Formula, Symmetry, System, Method, E_surf [J/m^2]
(0 1 0)-oriented Nb₃MoRu₂ surface, "Cmmm, no. 65", 13.4 Å film, r2SCAN meta-GGA, 2.30